Calculated properties

m-zirconium(IV) oxide, F(i) defect
functional: HSE06 hybrid DFT
remark: F_i(+1) can rearrange into a lower defect; the host may rearrange around F_i(0); F_i can rearrange into a lower defect
(0/+) charge transition level above the VBM: 0.52 eV
donor ionization energy (0/+): 4.69 eV

SrPTe3 (P21/c), Se(P) defect
functional: DD-RSH-CAM
remark: further charges may be stable
(-/+) charge transition level above the VBM: 1.25 eV
(-/+) charge transition level below the CBM: 0.69 eV
(3-/-) charge transition level above the VBM: 1.83 eV
(3-/-) charge transition level below the CBM: 0.11 eV

BiIrSe (P213), As on Se's site
functional: r2SCAN with HSE06 band edges
acceptor ionization energy (-/0): 0.01 eV
(-/0) charge transition level below the CBM: 1.17 eV

dicalcium stannide (Pnma), Li(Ca) defect, 4c lattice site at (0.16, 0.25, 0.57) in reduced coordinates
functional: HSE06 hybrid DFT
acceptor ionization energy (-/0): 0.00 eV
(-/0) charge transition level below the CBM: 0.39 eV